{"formula": "o-HfO2", "sg": "Pca2_1, orthorhombic", "case": "Ta_Hf defect, charge -2, spin 1/2, about C1 symmetry, nucleus: Hf with 7 O at 2.04 to 2.24 Å, 3.38 Å from the atom with the most spin", "xc": "PBEsol on HSE06 geometries", "remark": "hardly checked against measurements for such a metal; this charge is never the stable one; the electron may be partly the host's own; the isotropic part lacks core polarization", "¹⁷⁷Hf Fermi contact hyperfine interaction [MHz]": 28.2, "¹⁷⁷Hf dipolar HFC A_dip (A∥ = A_iso + 2A_dip) [MHz]": -0.73}